Simulation summary

* trigonal GaIr3Sc2(10-10) slab (#164), film 11.5 angstroms in thickness: HSE06 hybrid DFT (remark: doubtful: it includes the strain energy of another functional's geometry) specific surface energy 2.43 J m⁻²
* tetragonal CoFe2MnNi2(110) slab (#99), film 3.5 angstroms in thickness: HSE06 hybrid DFT (remark: doubtful: it includes the strain energy of another functional's geometry) specific surface energy 1.37 J m⁻²